Task: estimate the DFT-r2SCAN result for orthorhombic erbium(III) sulfide (Er₂S₃) (Pnma).
Answer: formation energy -2.38 eV/atom

Q: What does r²SCAN+rVV10 give for orthorhombic Ge₂BrF₃ (P2₁2₁2₁)?
A: The formation energy is -1.77 eV/atom.

Q: What does r²SCAN+rVV10 give for trigonal Mg₄In₄SiTe₁₂ (P3)?
A: The formation energy is -0.58 eV/atom.

Task: estimate the DFT-r2SCAN result for orthorhombic BeThN₂ (Cmcm).
Answer: formation energy -1.56 eV/atom